At the r²SCAN level, CaMg2Ga2 (space group I4/mmm) shows a mean Bader basin volume V_Bader of Ca of 15.8 Å³, a mean Bader basin volume V_Bader of Mg of 8.4 Å³ and a mean Bader basin volume V_Bader of Ga of 40.0 Å³.

According to r2SCAN+rVV10, CsRhGe (space group P4/nmm) has a computed band-gap energy of 0.00 eV.